- In-Ga-Zn oxide (amorphous, 3:1:1 metal atomic ratio), O atom (of those within 4 Å) whose 1s level changes most at an O vacancy holding one H (charge -1; with two electrons trapped on metals): LAK ΔSCF on r2SCAN geometries (remark: not checked against measurements; a learned potential made the glass; most sites may ionize in a larger cell; some sites aren't minima in HSE06; some sites include a lasting rearrangement of the glass; most sites are probably less stable than at charge +1) 1σ width of the O 1s core-level shift (CLS) distribution for 30 sites 0.51 eV
- indium zinc oxide (amorphous, 1 In per 3 Zn), O atom (of those within 4 Å) whose 1s level changes most at an O vacancy (charge +2): LAK ΔSCF on r2SCAN geometries (remark: not checked against measurements; a learned potential made the glass; some sites include a lasting rearrangement of the glass) 1σ width of the O 1s core-level shift (CLS) distribution for 34 sites 0.38 eV
- amorphous Ga-Zn oxide (Ga:Zn = 5:1), O atom (of those within 4 Å) whose 1s level changes most at an O vacancy holding one H (charge +1): HSE06 ΔSCF on r2SCAN geometries (remark: not checked against measurements; a learned potential made the glass; some sites include a lasting rearrangement of the glass) 1σ width of the O 1s core-level shift (CLS) distribution for 24 sites 0.59 eV